Computed values

the RPA on the bulk modulus (on r²SCAN's orbitals) run on GeO₈Ti₃ in Cmmm finished: bulk modulus K calculated within the RPA = 236 GPa
PET-OMat corrected by r²SCAN, by classical dynamics at 300 K run on CaNbF6 in R-3m finished: linear thermal expansion coefficient at 300 K from molecular dynamics with a DFT-corrected potential = -1.7 10⁻⁶/K